formula & space group & case & functional & remark & result \\
\hline
CH/NiAl(100) (Al-terminated) & - & - & rev-vdW-DF2 & - & net Bader charge on the adsorbate -2.15 e; work function change on adsorption (one adsorbate per 1.0 nm²) -0.13 eV; highest harmonic wavenumber of the adsorbate 2909 cm-1 \\
gas-phase dissociative electron attachment e⁻ + ScCl2(NEt2) → ScCl(NEt2) + Cl⁻ & - & - & r2SCAN-D4//ωB97X-D3(BJ) & not checked against measurements & thermochemical threshold energy at 0 K 1.73 eV \\
amorphous ternary oxide containing gallium and zinc in a mole ratio of 1 to 5 & - & O atom (of those within 4 Å) whose 1s level changes most at an O vacancy (charge 0) & r2SCAN ΔSCF & not checked against measurements; a learned potential made the glass; some sites include a lasting rearrangement of the glass & core-level O 1s binding-energy shift (relative to its element's mean in the defect-free film, mean over 28 sites) -0.16 eV; core-level O 1s binding-energy shift (relative to its element's mean in the defect-free film, lowest of 28 sites) -0.84 eV; core-level O 1s binding-energy shift (relative to its element's mean in the defect-free film, highest of 28 sites) 0.60 eV; scatter (1σ) of the core-level O 1s binding-energy shift (over 28 sites) 0.34 eV; core-level O 1s binding-energy shift (relative to its element's mean in the defect-free film, mean over the 8 sites where it's bonded to 1 Ga and 2 Zn) -0.28 eV; core-level O 1s binding-energy shift (relative to its element's mean in the defect-free film, mean over the 6 sites where it's bonded to 1 Ga and 3 Zn) 0.21 eV \\
polar orthorhombic (Pca21) ZrO2 with Gd on 12.5% of the cation sites and F on 6.25% of the anion sites & - & stress-free, one quasi-random Zr28Gd4O60F4 cell, uniform polarization reversal through the tetragonal structure & HSE06 on r2SCAN+rVV10 geometries & not checked against measurements; the tetragonal structure is distorted & switching barrier 43.1 meV per formula unit \\
monoclinic HfO2 & P21/c & Sn on Hf's site next to W on Hf's site, charge +1, spin 1/2, about C1 symmetry, nucleus: Hf with 7 O at 2.03 to 2.23 Å, 3.43 Å from the atom with the most spin & DD-PBE0 on HSE06 geometries & hardly checked against measurements for such a metal; the isotropic part lacks core polarization & isotropic ¹⁷⁷Hf hyperfine coupling a 26.4 MHz; axial ¹⁷⁷Hf hyperfine coupling b (A∥ = a + 2b) 0.99 MHz \\
amorphous Ga-Zn oxide (Ga:Zn = 1:2) & - & Zn atom (neighbours O at 1.98 and 2.10 Å; H at 1.56 Å; nearest metal Zn at 2.71 Å; 1.56 Å from the defect) at an O vacancy with one H 2.6 Å away (charge -1; as H on metal; the missing O was bonded to 4 Zn; the metals nearest to the vacant site are Zn at 1.5 Å, Zn at 1.6 Å, Zn at 1.8 Å, Zn at 2.1 Å and Zn at 3.5 Å) & r²SCAN & not checked against measurements; a learned potential made the glass; metals trap two of the electrons, and in HSE06 such forms are almost never as stable as charge +1; without the cell's charged background, about 0.2 eV higher per unit of positive charge; with the core hole its sign may differ & initial-state Zn 1s binding-energy shift (relative to its element's mean in the defect-free film) 0.70 eV; initial-state Zn 1s binding-energy shift (relative to the same atom without the defect) -0.23 eV \\
amorphous 3:2:1 indium-gallium-zinc oxide & - & In atom (bonded to 6 O at 2.11 to 2.25 Å), undefected host, quenched structure no. 3 & LAK on r2SCAN geometries & such values missed their lab check, which had only other elements; a learned potential made the glass & quadrupole coupling C_Q of ¹¹⁵In 206 MHz \\
regular Ga atom (as a self-trapping site) near the interface of amorphous Al2O3 on amorphous InGa3Zn2O8 & - & 1.1 Å from interface 1 in a-InGa$_3$Zn$_2$O$_8$, coordinated by 4 O & TASK & one site in one model; shallow levels aren't counted & stable charge across the gap of amorphous InGa3Zn2O8 0.00 e \\